| Crystal | Symmetry | System | Method | Remark | Volume [Å³/atom] |
|---|---|---|---|---|---|
| InMgScSi | Pmmm, orthorhombic | - | r²SCAN | - | 19 |
| Hg4Mg2S3Se3 | P1, triclinic | - | r²SCAN | - | 27 |
| alpha-nitrogen | Pa-3, cubic | - | r2SCAN+D3(BJ) | doubtful: two programs disagree under rev-vdW-DF2 | 20 |
| NbMoN | P4/nmm | - | vdW-DF3-opt2 | - | 12 |
| Be2CdSe2Te4Zn3 | C2, monoclinic | +1% strain applied along the [100] axis | GGA-PBEsol | - | 25 |
| LaLi2Se4Y | P2/m, monoclinic | - | GGA-PBEsol | - | 24 |
| AgCu2Ti | Fm-3m, cubic | - | PET-OMAD-S (machine-learned potential) | - | 14 |
| Ga2S3TeTl2 | P3m1, trigonal | at 2 GPa | MACE-MPA-0+D3(BJ) (machine-learned potential) | - | 25 |